Computed values

HSE03 run on tetragonal ordered Zr₀.₈Ti₀.₂N (space group I4/m), (110) face, 20.1 Å thick layer finished: electron work function = 2.20 eV
PBEsol run on Ni₂AuIn₄, thin film exposing the (101̄1) face, around 7 Å in thickness, indices relative to the ordered structure's axes, outermost In exchanged for Ag finished: average nearest-neighbor distance ⟨dNN⟩ = 2.571 angstrom, z_max − z_min of the atomic positions = 5.526 angstrom, minimum distance d_min from a substitution site to any atom in the rest of the slab = 2.545 angstrom
r²SCAN run on orthorhombic Hf₂Zr₂Al₃ (space group Cmmm), neutral C interstitial (Cᵢ), 28 atoms/cell finished: electronic density of states near the Fermi level (within about 0.4 eV) = 0.542 states/eV per atom
HSE06+D3 run on Hf3ZrSe6Te2 (space group Cm), sheet, 1 layer finished: cleavage energy = 0.24 J m⁻²
PBEsol run on tetragonal Ag₂CuSnSe₄ (space group I4̄2m), (100) face, 11.4 Å thick layer finished: calculated band gap = 0.00 eV
r²SCAN+SOC run on tetragonal Hf₂Cu₂Ga (space group P4/mbm), Ge-for-Ga substitution (Ge_Ga), 1-in-6 replacement finished: electronic density of states near the Fermi level (within about 0.4 eV) = 0.506 states/eV per atom
optB88-vdW run on tetragonal WRu₂Ga (space group P4/mmm), (110) face, 8.4 Å thick layer finished: calculated band gap = 0.00 eV
SevenNet-l3i5 (machine-learned potential) run on beta-TaNO (space group P2₁/c), Zn-for-Ta substitution (Zn_Ta), 1-in-8 replacement finished: substitution energy E_sub = 6.71 eV
BEEF-vdW run on orthorhombic Pt₅Cu₂Ga (space group Pbam), (100) face, 8.1 Å thick layer finished: electron work function = 5.19 eV
PBEsol run on orthorhombic TlHgCl₃ (space group Pnma), (010) face, 4.3 Å thick layer finished: CBM depth below vacuum = 3.94 eV
r²SCAN+rVV10 run on Pt₃TeS₄Se, neutral antisite Se on the S sublattice (Se_S) (site 2 of 2) in a sheet, 36 atoms/cell (remark: doubtful) finished: CBM depth below vacuum = 4.00 eV
r²SCAN+SOC run on hexagonal NbAuAl (space group P6̄m2), Ga-for-Al substitution (Ga_Al), 1-in-12 replacement (remark: doubtful: it includes the strain energy of another functional's geometry) finished: substitution energy E_sub = 0.21 eV